An O atom (bonded to 1 In, 1 Ga and 1 Zn; 3.07 Å from the defect) at an O vacancy (charge 0; the missing O was bonded to 2 Ga and 1 Zn; nearest metals Ga at 1.5 Å, Ga at 1.6 Å, Zn at 1.9 Å, Zn at 3.1 Å and Ga at 3.7 Å) in amorphous InGaZnO₄ with a low mass density of 5.24 g cm⁻³ was studied in HSE06 on r2SCAN geometries (remark: such values missed their lab check; a learned potential made the glass), where its ¹⁷O NMR quadrupolar coupling parameter C_Q equals 4.99 MHz.